Computed values

Tl2HgGeSe4 (space group I-42m) was studied in r2SCAN+rVV10, where its formation enthalpy equals -0.40 eV per atom.
Li2CaBr4 (space group C2/m) was studied in r2SCAN+rVV10, where its formation enthalpy equals -1.96 eV per atom.
Li2Sr2ZrS5 (space group C2/m) was studied in r2SCAN, where its formation enthalpy equals -2.00 eV per atom.
Within r2SCAN, LaMnGa4 (space group Cmcm) is found to have a formation enthalpy of -0.44 eV per atom.